Simulation summary

| formula | symmetry | case | functional | result |
|---|---|---|---|---|
| Cd4SSe3 | R3m | -1% biaxial strain in the (0001) plane | Stillinger-Weber (force field) | lowest optical-branch frequency at the BZ center (negative for an imaginary mode) 51.73 1/cm |
| K2NbRuO6 | Fm-3m, no. 225 | - | SevenNet-0 (machine-learned potential) | enthalpy of formation -1.9 eV per atom |
| Sr2ZnO2Br2 | C2/m | +1% biaxial strain in the (100) plane, other dimensions held | MACE-MPA-0 (machine-learned potential) | E_strain 1.228 meV/atom; mean in-plane stress σ_∥ (positive = tensile) 0.859 GPa |
| Li3Ti3Ir3SnSi2 | Imm2, no. 44 | - | DFT-PBEsol | incompressibility 173 GPa |